Q: What does HSE06 give for ordered CdTe0.5Se0.5 (P-4m2, tetragonal)?
A: The calculated lowest direct bandgap is 1.32 eV.